DFT results

rhombohedral BaCrF$_{6}$ in R$\bar{3}$
functional: MS-B86bl
remark: doubtful: it includes the strain energy of another functional's geometry
formation energy: -2.91 eV per atom

trigonal LiHf$_{2}$N$_{3}$ in P$\bar{3}$m1
functional: PET-OMAD-S (machine-learned potential)
formation energy: -1.67 eV per atom

cubic BaSrY$_{4}$O$_{8}$ in F$\bar{4}$3m
functional: r²SCAN
formation energy: -3.59 eV per atom

Ga2Al3Sb5 in I-4m2
functional: r2SCAN+SOC
formation energy: -0.25 eV per atom

Zr3S2Se4 in R3
functional: PET-OMat-S+D3(BJ) (machine-learned potential)
formation energy: -1.45 eV per atom

cubic ordered YGa$_{0.5}$Al$_{0.5}$ in Fm$\bar{3}$m
functional: HSE
formation energy: -0.56 eV per atom

Mg2ScCu in F-43m
functional: GGA-PBEsol
formation energy: -0.06 eV per atom

trigonal GaB$_{2}$N$_{2}$As in P3m1
functional: BEEF-vdW
formation energy: -0.02 eV per atom

Ba4Cd2BiAsSb2 in Pm
functional: PET-MAD-S 1.6 (machine-learned potential)
formation energy: -1.02 eV per atom

orthorhombic CdSiPSb in I2$_{1}$2$_{1}$2$_{1}$
functional: LDA
formation energy: 0.00 eV per atom

orthorhombic Ta$_{2}$NbCN$_{2}$ in Ama2
functional: GGA-PBEsol
formation energy: -0.99 eV per atom

MgZnS2 in Pmmn
functional: r²SCAN
formation energy: -1.17 eV per atom

CaHe2ZrF6 in Fm-3m
functional: r²SCAN
formation energy: -3.29 eV per atom

trigonal TaRe$_{2}$S$_{5}$Se in P3m1
functional: BEEF-vdW
formation energy: -0.52 eV per atom

orthorhombic Sr$_{4}$Pd$_{4}$SbAs$_{3}$ in Imm2
functional: PET-OMAD-S (machine-learned potential)
formation energy: -0.93 eV per atom

tetragonal Ba$_{3}$AlO$_{4}$F in I4/mcm
functional: SevenNet-0+D3(BJ) (machine-learned potential)
formation energy: -3.10 eV per atom